{"compound": "β-Si3N4(0001) with 6.0 OH and 6.0 NH per nm²", "system": "band of the O-H stretch of hydrogen-bonded OH bonded to Si (one mode per cell) at the reacting site after the step O-H* + SiMe3(NMe2) → O-SiMe3* + HNMe2, 1.5 nm² cell", "method": "r2SCAN+rVV10", "remark": "such values missed their lab check in r2SCAN+rVV10; the product may have lower forms; rough for a hydrogen-bonded group", "anharmonic vibrational frequency in the Morse approximation [cm-1]": 3296}
{"compound": "SiHCl2 adsorbed on Si-terminated MnP-type RhSi(011) (axes b < a < c) precovered with 12.6 Si per nm²", "system": "1.58 nm² cell", "method": "rev-vdW-DF2", "remark": "this method missed its lab check on clean surfaces; an adsorbed state may be short-lived; the search may have missed a lower arrangement of the layer", "adsorption energy difference from the bare surface (positive if weaker) [eV]": 0.63}
{"compound": "wurtzite ZnO with Cd on 25% of the cation sites", "system": "(0001) film at -1% biaxial strain, one quasi-random Zn36Cd12O48 cell, uniform polarization reversal through the layered hexagonal structure", "method": "HSE06 on r2SCAN+rVV10 geometries", "remark": "not checked against measurements", "ΔEsw (switching barrier) [meV per formula unit]": 346.2}
{"compound": "bare Ag(111)", "system": "surface Ag atom (bonded to 9 Ag, and to Mo of the adsorbate; 0.2 Å below the adsorbate-free surface's top heavy atom) beside the adsorbed product of the step MoCl5 → MoCl4* + Cl*, coverage 0.87 per nm²", "method": "RPBE ΔSCF on r2SCAN+rVV10 geometries", "remark": "its lab check passed, but had no case like this; may be in another magnetic state; the product may have lower forms", "Ag 3d5/2 core-level binding energy (CLBE, Fermi-level reference, aligned to one measured peak) [eV]": 367.34, "Ag 3d5/2 binding energy shift relative to the substrate peak [eV]": -0.97}
{"compound": "amorphous oxide of In and Ga in the atomic ratio 1:2", "system": "O atom (neighbours Ga at 1.83 Å (which has 4 O), In at 2.08 Å (5 O), In at 2.20 Å (6 O)), quenched, defect-free, sample ID 3", "method": "DFT (r2SCAN)", "remark": "not checked against measurements; a learned potential made the glass", "initial-state O 1s binding energy relative to the average for oxygen in the defect-free film [eV]": -0.54}
{"compound": "isolated slab with 6 metal-atom layers built from bulk ferroelectric Pca21 ZrO2 in the (010) orientation", "system": "clean 2×1 slab, polar direction c, 1 V_O and 2 substitutional Gd on Zr sites per 54 Å² cell, dopants in cation layer 2 (surface = 1)", "method": "one-shot HSE06 on r2SCAN+rVV10 orbitals and geometries", "remark": "not checked against measurements; the doped film is only metastable; the k-mesh can miss a band edge; 4f levels left out", "E_vac − E_VBM at the surface closest to the dopants [eV]": 8.74, "ionization energy I of the face farther from the dopants [eV]": 8.45, "surface electron affinity on the side of the slab closer to the dopants [eV]": 3.83, "EA (far face) [eV]": 3.53, "calculated bandgap energy (counting any surface states) [eV]": 4.92}
{"compound": "WC", "space_group": "No. 187", "system": "La_W", "method": "PBEsol on r2SCAN geometries", "remark": "not checked against measurements; may not be converged with the cell's size", "La impurity formation energy, referenced to bulk La and bulk W [eV]": 6.83}
{"compound": "amorphous oxide of In and Ga in the atomic ratio 2:1", "system": "O atom (bonded to 3 In and 1 Ga at 1.83 to 2.45 Å), quenched, defect-free, sample ID 7", "method": "LAK on r2SCAN geometries", "remark": "such values missed their lab check; a learned potential made the glass", "¹⁷O quadrupolar coupling constant C_Q [MHz]": 2.59}
{"compound": "zinc blende AlN with Si on 2.08% of the cation sites and C on 2.08% of the anion sites", "system": "stress-free, one quasi-random Al47SiCN47 cell", "method": "HSE06 on r2SCAN+rVV10 geometries", "remark": "not checked against measurements", "E_VBM − E_VBM(wurtzite), aligned at the anions [eV]": 0.02, "lowest unoccupied level relative to that of the wurtzite phase, aligned at the anions [eV]": -1.34}
{"compound": "N3≡Ga• dangling bond near the SiO2/Al0.25Ga0.75N polar-face interfaces", "system": "0.6 Å into the Al0.25Ga0.75N from interface 1, the metal face, (0001), of Al0.25Ga0.75N against SiO2, total charge 0, reaction: among the atoms of Ga-H + HF, a step that breaks Ga-H and F-H and forms Al-F and H-H", "method": "DFT (r2SCAN)", "remark": "one path at one site in one model; a more direct path may be much lower; an end point may not be fully relaxed; the path dips below its start; only H's modes are counted; not checked against measurements", "zero-point energy contribution to the forward reaction barrier for hydrogen (¹H) [eV]": -0.046, "ZPE correction to the forward barrier (D) [eV]": -0.033, "zero-point contribution to the barrier of the back reaction with hydrogen [eV]": -0.061, "zero-point shift of the backward barrier, ²H [eV]": -0.043, "ZPE(final state) − ZPE(initial state), H isotope [eV]": 0.015, "zero-point vibrational energy (ZPVE) correction to the energy of reaction, deuterium case [eV]": 0.010}
{"compound": "OsAl", "space_group": "Pm-3m", "system": "free-standing 0.21 nm thick (110) film, 1 atomic layer, 300 K, current along [001]", "method": "DFT (r2SCAN)", "remark": "not checked against measurements; the relaxation wasn't fully converged; magnetic here, unlike the bulk, perhaps spuriously", "Sharvin conductance per width GSh/W at a Fermi-level offset of -0.2 eV [G₀/nm]": 4.48, "Sharvin conductance per width GSh/W at a Fermi-level offset of -0.1 eV [G₀/nm]": 4.03, "Sharvin conductance per width GSh/W at a Fermi-level offset of +0.1 eV [G₀/nm]": 3.12, "Sharvin conductance per width GSh/W at a Fermi-level offset of +0.2 eV [G₀/nm]": 3.06}
{"compound": "a parallel bilayer of MgI2 in AbC CaB stacking", "system": "sites lettered from the bottom, anions in capitals", "method": "optB86b-vdW", "remark": "not checked against measurements; sensitive to the choice of valence shells", "total energy relative to the AbC AbC-stacked bilayer [meV per unit cell]": 72.32, "d_int (distance between the layers' facing atomic planes) [Å]": 4.157}
{"compound": "breaking of the Ga-N bond in a cluster model of GaN, Ga(OH)2(H2O)-NHGa(OH)2(H2O), on reaction with NH3 in the aqueous phase", "system": "3 additional explicit water molecules, 1 M etchant, pathway in which the metal first binds the incoming group", "method": "B3LYP-D4/C-PCM", "remark": "this method missed its lab check; the metal has fewer neighbors than in many solids, so may react far more easily than its film; the metal may hold too few waters; ωB97M-V's barriers on metals are below measured ones; forms with a further bridge, which can be much lower, were left out", "increase in Gibbs energy at 25 °C across the pair of points setting the barrier in ωB97M-V [kJ/mol]": 57.3}
{"compound": "Al(CH3CH(CH2)CH3)2(CH2CHCH2) adsorbed on Al-terminated NiAl(100)", "method": "rev-vdW-DF2", "remark": "this method missed its lab check on binding energies", "harmonic-oscillator adsorption free energy at 10 Pa, 200 °C [eV]": -1.61, "harmonic-oscillator adsorption free energy at 10 Pa, 300 °C [eV]": -1.29, "harmonic-oscillator adsorption free energy at 10 Pa, 400 °C [eV]": -0.97}
{"compound": "1L AlInSe3 (α-In2Se3 prototype, bottom→top Se-Al-Se-In-Se)", "system": "reversed polarity (4-fold metal at top), cell clamped to the polar one (4-fold metal at bottom)", "method": "DFT (LDA)", "remark": "not checked against measurements", "energy measured from that of the polar configuration [meV per 5-atom cell]": 19.50, "electrostatic potential difference (top vacuum minus bottom vacuum) [V]": 1.467}
{"compound": "Mg3CdTe4", "space_group": "No. 215", "system": "H_Te, ordered phase of the alloy", "method": "r2SCAN+rVV10 with HSE06 band edges", "remark": "spin-orbit coupling matters here, and is left out; the host's gap may be too narrow; this method missed its lab check", "(1+/1−) level relative to the valence band maximum [eV]": 1.86, "(1+/1−) level's depth below the conduction band minimum [eV]": 0.89}